When a Ga atom (neighbours O at 1.81, 1.85, 1.85 and 1.94 Å; nearest metal Ga at 2.83 Å; 2.6 Å from the defect) at interstitial H (charge +1; as a hydroxyl; nearest metals Ga at 2.5 Å, Ga at 2.6 Å, Ga at 3.1 Å, Ga at 3.4 Å and Ga at 3.5 Å) in amorphous ternary oxide containing gallium and zinc in a mole ratio of 5 to 1 is calculated with LAK ΔSCF on r2SCAN geometries (remark: not checked against measurements; a learned potential made the glass; without the cell's charged background, about 0.2 eV higher per unit of positive charge), the Ga 2p core-level binding energy shift relative to the Ga average in the defect-free film is 0.53 eV. We ran HSE06 ΔSCF on r2SCAN geometries on a Ga atom (neighbours O at 1.90, 1.92, 1.93, 1.97 and 2.00 Å; nearest metal Zn at 2.96 Å; 3.78 Å from the defect) at an O vacancy (charge +2; the missing O was bonded to 2 Ga and 1 Zn; nearest metals Zn at 1.7 Å, Ga at 2.2 Å, Ga at 2.6 Å, Ga at 3.1 Å and Zn at 3.1 Å) in amorphous ternary oxide containing gallium and zinc in a mole ratio of 2 to 1 (remark: not checked against measurements; a learned potential made the glass; includes a lasting rearrangement of the glass; without the cell's charged background, about 0.2 eV higher per unit of positive charge) and found that its Ga 2p core-level binding energy shift relative to the Ga average in the defect-free film is -0.18 eV. We ran LAK ΔSCF on r2SCAN geometries on a Ga atom (with a share of the trapped electrons; neighbours O at 1.83, 1.88 and 1.90 Å; nearest metal In at 2.95 Å; 2.68 Å from the defect) at an O vacancy holding one H (charge -1; as H on metal; the missing O was bonded to 4 In; nearest metals In at 2.1 Å, In at 2.2 Å, In at 2.3 Å, In at 2.4 Å and Ga at 2.7 Å) in amorphous ternary oxide containing indium and gallium in a mole ratio of 2 to 1 (remark: not checked against measurements; a learned potential made the glass; it may ionize in a larger cell; metals trap two of the electrons, and in HSE06 such forms are almost never as stable as charge +1; without the cell's charged background, about 0.2 eV higher per unit of positive charge) and found that its Ga 2p core-level binding energy shift relative to the Ga average in the defect-free film is -1.01 eV. When a Ga atom (with a share of the trapped electrons; neighbours O at 1.90, 1.92 and 1.93 Å; nearest metal Ga at 2.42 Å; 1.56 Å from the defect) at an O vacancy with one H 2.1 Å away (charge -1; as H on metal; the missing O was bonded to 3 Ga; the metals nearest to the vacant site are Ga at 1.4 Å, Ga at 1.6 Å, Ga at 2.2 Å, Ga at 3.2 Å and Ga at 3.6 Å) in Ga2O3 in the amorphous state is calculated with r2SCAN ΔSCF (remark: not checked against measurements; a learned potential made the glass; metals trap two of the electrons; without the cell's charged background, about 0.2 eV higher per unit of positive charge), the Ga 2p core-level binding energy shift relative to the Ga average in the defect-free film is -0.49 eV. When a Ga atom (neighbours O at 1.86, 1.89 and 1.90 Å; H at 1.57 Å; nearest metal In at 3.00 Å; 1.57 Å from the defect) at an O vacancy holding one H (charge -1; as H on metal; the missing O was bonded to 2 In, 1 Ga and 1 Zn; nearest metals In at 1.7 Å, Ga at 2.0 Å, In at 2.4 Å, Zn at 2.7 Å and Zn at 3.4 Å) in low-density a-InGaZnO4 (ρ = 4.75 g/cm³) is calculated with LAK ΔSCF on r2SCAN geometries (remark: not checked against measurements; a learned potential made the glass; it may ionize in a larger cell; metals trap two of the electrons, and in HSE06 such forms are almost never as stable as charge +1; without the cell's charged background, about 0.2 eV higher per unit of positive charge), the Ga 2p core-level binding energy shift relative to the Ga average in the defect-free film is 0.12 eV. When Ge incorporated on the P sublattice in zinc-blende GaP (charge -1, atom: Ga with 1 Ge at 2.37 Å and 3 P at 2.37 Å, 2.4 Å from the defect) is calculated with HSE06 ΔSCF on r2SCAN geometries (remark: such values missed their lab check, which had only other elements; one k-point can split like atoms by about 0.3 eV), the change in gallium 2p binding energy from its perfect-crystal value is -0.75 eV. We ran HSE06 ΔSCF on r2SCAN geometries on a Ga atom (neighbours O at 1.83, 1.84 and 1.85 Å; H at 1.63 Å; nearest metal Ga at 3.07 Å; 1.63 Å from the defect) at an O vacancy holding one H (charge +1; as H on metal; the missing O was bonded to 1 In, 1 Ga and 2 Zn; nearest metals Ga at 1.8 Å, Zn at 2.2 Å, In at 2.5 Å, Zn at 2.9 Å and Ga at 3.2 Å) in amorphous In-Ga-Zn oxide (In:Ga:Zn = 1:1:2) (remark: not checked against measurements; a learned potential made the glass; without the cell's charged background, about 0.2 eV higher per unit of positive charge) and found that its Ga 2p core-level binding energy shift relative to the Ga average in the defect-free film is 0.22 eV. When a Ga atom (neighbours O at 1.86, 1.92, 1.93 and 2.15 Å; H at 1.54 Å; nearest metal Ga at 3.04 Å; 1.54 Å from the defect) at interstitial H (charge -1; as H on metal; nearest metals Ga at 1.5 Å, Ga at 2.3 Å, Ga at 2.9 Å, Ga at 3.3 Å and In at 3.4 Å) in amorphous ternary oxide containing indium and gallium in a mole ratio of 1 to 5 is calculated with LAK ΔSCF on r2SCAN geometries (remark: not checked against measurements; a learned potential made the glass; usually not the lowest form at this charge; without the cell's charged background, about 0.2 eV higher per unit of positive charge), the Ga 2p core-level binding energy shift relative to the Ga average in the defect-free film is -0.48 eV.